crystal & case & method & remark & transition level above valence band of 3C-SiC (+1/0) [eV] \\
\hline
dangling bond on Si bonded to two C and one O, near the interface between SiO$_2$ and the underlying 3C-SiC(001) & 0.8 Å into the 3C-SiC from interface 2 & TASK & one site in one model; the same calculation in HSE06 failed its lab check & 1.69 \\